Calculated properties

When Sc–O bond rupture upon OH⁻ attack on the Sc-silicate model compound Sc(OH)$_{2}$(H$_{2}$O)-OSi(OH)$_{3}$ in aqueous media (hydrolysis reaction, 3 additional explicit waters, etchant concentration 1 mol/L) is calculated with r2SCAN-D4/SMD//B3LYP-D4 (remark: this method missed its lab check; includes the metal's uptake of water; the metal may hold too few waters; forms with a further bridge, which can be much lower, were left out), the ΔG(separated reactants → reactant complex) at 25 °C is -71.4 kJ mol⁻¹, the relative Gibbs free energy of the Sc–O cleavage TS at 25 °C (separated reactants = 0) is -34.4 kJ mol⁻¹ and the Gibbs free energy of the product complex relative to the separated reactants at 25 °C is -61.3 kJ mol⁻¹.

When one Ar atom in a-Sc$_{2}$O$_{3}$ (at one cell's bottleneck, in a ring of 4 Sc and 4 O atoms, centred 1.15 Å from the nearest atom of the undisturbed glass, closest contact Ar to O 2.44 Å, at the transition state) is calculated with r2SCAN+rVV10 (remark: a learned potential made the glass; bonds of the glass change; a lower path may be missing), the Ar Bader charge is -0.05 e, the largest single-atom displacement of the glass network is 1.54 Å, the deformation energy of the glass is 2.63 eV and the residual deformation energy of the host after guest removal is 0.08 eV.

When the reactant complex of the gas-phase protolysis Ta(CH3)2Cl3 + HCl → Ta(CH3)Cl4 + CH4 (singlet) is calculated with PW6B95-D3(BJ)//ωB97X-D3(BJ) (remark: not checked against measurements), the H(298 K) − ΣH(free reactants, 298 K) is -11.7 kJ mol⁻¹.

We ran DFT (r2SCAN) on Au on Si's site next to interstitial Cr in diamond cubic Si (Fd-3m) (net spin 2 μB at charge +1 and 3 μB at charge 0) (remark: may be a broken-symmetry spin state; this method missed its lab check) and found that its (1+/0) defect level above the top of the valence band is 0.12 eV and its (1+/0) defect level below the bottom of the conduction band is 0.65 eV.

We ran LAK on r2SCAN geometries on a Zn atom (bonded to 4 O; 3.26 Å from the defect) at an O vacancy (charge +2; the missing O was bonded to 3 In; nearest metals In at 2.1 Å, In at 2.5 Å, In at 2.8 Å, Zn at 3.0 Å and Zn at 3.3 Å) in amorphous In-Zn-O with In:Zn = 2:1 (remark: such values missed their lab check; a learned potential made the glass; includes a lasting rearrangement of the glass) and found that its ⁶⁷Zn C_Q is -10.6 MHz.

When Te$_\text{Se}$ in monoclinic arsenic triselenide (4e site, 2 × As at avg. 2.45 Å, most favorable growth limit for this defect, Δμ(Te) = -0.01 eV, Δμ(Se) = -0.23 eV vs. the elements) is calculated with r2SCAN+rVV10 with HSE06 band edges (remark: not checked against measurements), the charge-state +2 formation energy (E$_{F}$ at the VB maximum) is 0.10 eV, the charge-state 0 formation energy (E$_{F}$ at the VB maximum) is 0.03 eV and the formation energy (E$_{F}$ = E$_{g}$/2) is 0.03 eV.

We ran harmonic transition-state theory on rev-vdW-DF2 on the reaction Rh(acac)(cod)* → Rh(CH3C(O)CHC(CH2)O)(cod)* + H* on Rh(211) precovered with 7.3 CO per nm² (1.78 nm² cell, acac: acetylacetonate, cod: 1,5-cyclooctadiene) (remark: this method missed its lab check on clean surfaces' barriers; the barrier may be too high, as the path starts above the reactants' lowest state; may be too fast, as any rise to the separated fragments isn't counted) and found that its lg(k$_{fwd}$/s⁻¹) at 200 °C is 5.4, its lg(k$_{fwd}$/s⁻¹) at 300 °C is 6.5, its lg(k$_{fwd}$/s⁻¹) at 400 °C is 7.4 and its log10(reaction probability per collision from the gas) at 300 °C, site blocking by the layer ignored is 0.0.

When a surface O atom (bonded to H and Ge, and to Al of the adsorbate; level with the adsorbate-free surface's top heavy atom) beside the adsorbed product of the step O-H* + AlMe3 → O-AlMe2* + CH4 on Ge(100)-(2×1), with one OH and one H on each dimer, and every OH on the same side of the row (coverage 0.78 per nm²) is calculated with HSE06 ΔSCF on r2SCAN+rVV10 geometries (remark: its lab check passed, but had no case like this; the product may have lower forms), the E$_{B}$(O 1s) (adsorbate-free surface E$_{vac}$ = 0, calibrated to one experimental line) is 537.23 eV.